Calculated properties

[rev-vdW-DF2] CH3CH2CH3 adsorbed on Al-terminated D023-ZrAl3(110): ΔE_ZPE upon adsorption = 0.01 eV, q_ads (Bader) = -0.07 e, work function shift on adsorption at 1 adsorbate per 1.47 nm² = -0.07 eV, largest harmonic frequency of the adsorbed species = 3002 cm-1
[rev-vdW-DF2] cyclo[C(CO)CHCHCHCH](ads) on Pt(111): ΔE_ZPE upon adsorption = 0.01 eV, q_ads (Bader) = 0.03 e, work function shift on adsorption at 1 adsorbate per 1.29 nm² = -0.63 eV, largest harmonic frequency of the adsorbed species = 3092 cm-1
[rev-vdW-DF2] SiF2 adsorbed on Si-terminated ZrSi2(021) (c < a < b): ΔE_ZPE upon adsorption = 0.06 eV, q_ads (Bader) = -0.16 e, work function shift on adsorption at 1 adsorbate per 0.92 nm² = 0.31 eV, largest harmonic frequency of the adsorbed species = 830 cm-1
[rev-vdW-DF2] CH3Cl adsorbed on Mo/Si-terminated tetragonal MoSi2(110): ΔE_ZPE upon adsorption = 0.03 eV, q_ads (Bader) = -0.02 e, work function shift on adsorption at 1 adsorbate per 1.25 nm² = -0.55 eV, largest harmonic frequency of the adsorbed species = 3087 cm-1